Computed values

compound	case	method	remark	minimum segregation energy over all sites, relative to a substitutional site in bulk MoSi2 (negative if bound) [eV]
S on the Si site at the tetragonal MoSi2(110)/Si-terminated 3C-SiC(111) coincidence interface	areal solute density 1/0.71 nm⁻², commensurate 4:9 surface cells, θ = 0.1°, ε(SiC) = -2%, -2.3%	DFT-PBEsol	not checked against measurements; an idealized interface, with no sites tried inside the SiC	-1.73
Cu on the Si site at the (114)[1-10] symmetric tilt grain boundary in C11b MoSi2	solute coverage of one atom per 0.81 nm²	DFT-r2SCAN	not checked against measurements	-1.32
tetragonal MoSi2(110)/graphene-bilayer coincidence interface with P replacing Mo	area per solute 0.71 nm², commensurate at 4:13 surface cells, twist angle of 13.9°, in-plane strains of 2.1% and 1.8% in the graphene	RPBE+D4	not checked against measurements; an idealized interface, with no sites tried inside the graphene	-3.89
P-for-Mo substitution at the coincidence interface of Ti(0001) on tetragonal MoSi2(110)	one impurity atom per 0.71 nm², near-coincidence match of 4:9 surface cells, in-plane rotation 0.1°, misfit accommodated by straining the titanium 2.8% and 2.5%	DFT-PBEsol	not checked against measurements; an idealized interface, with no sites tried inside the Ti	-4.75